amorphous In-Ga oxide (In:Ga = 2:1), O atom (bonded to 2 In and 1 Ga at 1.81 to 2.19 Å), defect-free, quenched sample 2 by HSE06 on r2SCAN geometries (remark: such values missed their lab check; a learned potential made the glass) => ¹⁷O C_Q 6.39 MHz
amorphous multicomponent oxide with In, Ga and Zn cations in a mole ratio of 1:4:1, O atom (bonded to 2 In and 1 Ga; 3.43 Å from the defect) at interstitial H (charge +1; as a hydroxyl; nearest metals Ga at 2.4 Å, Ga at 2.5 Å, Ga at 2.6 Å, Ga at 2.6 Å and In at 2.7 Å) by r²SCAN (remark: such values missed their lab check; a learned potential made the glass; the sign means little, as η is near 1) => ¹⁷O C_Q -4.17 MHz, asymmetry ηQ of the quadrupole coupling tensor 0.95